Simulation summary

According to HSE, neutral carbon on the boron site (C_B) in V5B2C [I4/mcm, #140] (32-atom host supercell) has an electronic density of states near the Fermi level (within about 0.4 eV) of 0.266 states/eV per atom.
According to r²SCAN+SOC, a substitutional hafnium impurity at the zirconium site (HfZr) (6-fold site) in Zr3Ge2 [P4/mbm, #127] (8.33% Hf doping) has an electronic density of states near the Fermi level (within about 0.4 eV) of 0.682 states/eV per atom.
At the r²SCAN+rVV10 level, a neutral barium monovacancy (VBa) in Ba2Sr7 [P-3m1, #164] (36-atom host supercell) shows an electronic density of states near the Fermi level (within about 0.4 eV) of 1.444 states/eV per atom.
According to HSE12s, a substitutional iron impurity at the ruthenium site (FeRu) in Ru2Co [P-3m1, #164] (on 1 of 18 sublattice sites) has an electronic density of states near the Fermi level (within about 0.4 eV) of 0.495 states/eV per atom, a spin polarisation of the electronic states near the Fermi level of 3.69 % and a largest single-site spin moment (m_max) of 3.690 Bohr magnetons.